Calculated properties

We ran r2SCAN on Mn3Ni3Sn2 (space group Pm) (-2.4% uniaxial strain along [100]) and found that its DOS within ~0.2 eV of EF is 0.520 states/eV per atom, its spin polarization around the Fermi energy is -8.96 % and its maximum site-projected spin moment is 3.746 μ_B.
We ran PBE on PtNiAl2 (space group Pmn21) (-1.5% uniaxial strain along [010]) and found that its DOS within ~0.2 eV of EF is 0.346 states/eV per atom, its E_strained − E_unstrained is 1.313 meV per atom and its uniaxial normal stress (compression negative) is -1.919 GPa.
We ran PBEsol on tetragonal CdSnSeTe (space group P4/mmm) (constrained to the PbSnSeTe lattice) and found that its DOS within ~0.2 eV of EF is 0.238 states/eV per atom and its Fermi velocity averaged over the Fermi surface is 6.005 10⁵ m/s.
When trigonal Ga2S2Se (space group P-3m1) (at 4 GPa) is calculated with r2SCAN, the DOS within ~0.2 eV of EF is 0.302 states/eV per atom.
When cubic Si7C (space group P-43m) is calculated with PBEsol, the DOS within ~0.2 eV of EF is 0.062 states/eV per atom.
We ran optB88-vdW on LuNi2Si2 (space group I4/mmm) and found that its DOS within ~0.2 eV of EF is 0.604 states/eV per atom.
We ran PBE on hexagonal SrMg3 (space group P63/mmc) ((0001) in-plane biaxial strain of +0.75%) and found that its DOS within ~0.2 eV of EF is 0.722 states/eV per atom and its mean in-plane stress σ∥ (positive = tensile) is 0.254 GPa.
When orthorhombic KScNb2O6 (space group Amm2) is calculated with SCAN, the DOS within ~0.2 eV of EF is 0.326 states/eV per atom.